| crystal | case | theory | remark | result |
|---|---|---|---|---|
| gaseous SiBrI | name: bromoiodosilylene | ωB97X-D3(BJ) | - | Si-Br internuclear distance 2.234 angstrom; Si-I internuclear distance 2.442 angstrom; Br–Si–I valence angle 101 degrees |
| gas-phase ion-pair formation e⁻ + GeMe3(SiMe3) → GeMe3⁻ + SiMe3⁺ + e⁻ | - | ωB97M-V//ωB97X-D3(BJ) | not checked against measurements | thermochemical onset at 0 K 8.11 eV |